Simulation summary

Formula & Space group & Method & Result \\
\hline
Hf3C2As & P63/mmc & r²SCAN & states at the Fermi level per eV per atom of its element (Hf 5d) 0.41; states at the Fermi level per eV per atom of its element (C 2p) 0.084; states at the Fermi level per eV per atom of its element (As 4s) 0.011; states at the Fermi level per eV per atom of its element (As 4p) 0.26 \\
MnAu4Al2 & I4/mmm & r²SCAN & states at the Fermi level per eV per atom of its element (Mn 3d) 0.32; states at the Fermi level per eV per atom of its element (Au 5d) 0.068; states at the Fermi level per eV per atom of its element (Al 3p) 0.25 \\
V$_{12}$ZnGa$_3$ & Pmmm & r²SCAN & states at the Fermi level per eV per atom of its element (V 3d) 1.19; states at the Fermi level per eV per atom of its element (Zn 3d) 0.041; states at the Fermi level per eV per atom of its element (Ga 4s) 0.020; states at the Fermi level per eV per atom of its element (Ga 4p) 0.22 \\
Ca2NbIr4Ge3 & P-4m2 & r²SCAN & states at the Fermi level per eV per atom of its element (Ca 3d) 0.46; states at the Fermi level per eV per atom of its element (Nb 4d) 1.45; states at the Fermi level per eV per atom of its element (Ir 5d) 0.59; states at the Fermi level per eV per atom of its element (Ge 4s) 0.048; states at the Fermi level per eV per atom of its element (Ge 4p) 0.40 \\
VFe$_3$ & Fm$\bar{3}$m & r²SCAN & states at the Fermi level per eV per atom of its element (V 3d) 0.60; states at the Fermi level per eV per atom of its element (Fe 3d) 0.30 \\
Ca$_2$Pt$_3$Si & P6$_3$/mmc & r²SCAN & states at the Fermi level per eV per atom of its element (Ca 3d) 0.30; states at the Fermi level per eV per atom of its element (Pt 5d) 0.30; states at the Fermi level per eV per atom of its element (Si 3p) 0.74 \\
Mg$_2$Ni$_3$Zn & R$\bar{3}$m & r²SCAN & states at the Fermi level per eV per atom of its element (Ni 3d) 0.89; states at the Fermi level per eV per atom of its element (Zn 3d) 0.023 \\
MnIn$_4$SnS$_8$ & R3m & r²SCAN & states at the Fermi level per eV per atom of its element (Mn 3d) 0.12; states at the Fermi level per eV per atom of its element (In 5s) 0.037; states at the Fermi level per eV per atom of its element (In 5p) 0.012; states at the Fermi level per eV per atom of its element (Sn 5s) 0.13; states at the Fermi level per eV per atom of its element (Sn 5p) 0.069; states at the Fermi level per eV per atom of its element (S 3p) 0.059 \\